Computed values

Formula & Space group & Theory & Result \\
\hline
MgAuC₃N₃ & C2/m, monoclinic & DFT-r2SCAN & calculated least direct gap 2.55 eV \\
CaCsSb & P4/nmm, tetragonal & DFT-HSE06 & calculated least direct gap 2.40 eV \\
Bi₂LiSbO₆ & R3, rhombohedral & r2SCANh & calculated least direct gap 4.53 eV; density 8.09 g/cm³; energy above competing phases 40 meV/atom \\
Ag₃RbO₂ & I4̄m2, tetragonal & DFT-r2SCAN & calculated least direct gap 1.79 eV \\